First-principles data

## orthorhombic disilicon dinitride oxide (010)/silica(101) [I-42d] heterostructure
r2SCAN+rVV10 with HSE06 band edges results
band offset CBM(Si2N2O) − CBM(SiO2): 0.497 eV

## P-3m1 ZrS2(0001) on Fd-3m C(100), fit 4
r2SCAN+rVV10 with HSE06 band edges results
band offset CBM(ZrS2) − CBM(C): -3.90 eV